First-principles data

formula  case  method  remark  mean CN_eff(Ba)  mean Ba–ligand bond length [Å]  mean Ba Bader charge [e]  nearest oxygen vacancy–barium distance [Å]  avg. bond-vector change (far from dopants) [Å]
a free-standing (001) film of 6 cation layers cut from polar orthorhombic (Pca21) ZrO2  polar axis c, 1×2 cell, with 2 × (OH⁻ added on the positive face and H⁺ added on the negative face), doped with 1 Ba for Zr and 1 O vacancy per 53 Å² cell, dopants in the outermost cation layer at the polarization's positive face  r2SCAN+rVV10  not checked against measurements; includes a lasting rearrangement of the host  7.3  2.784  1.64  4.18  0.02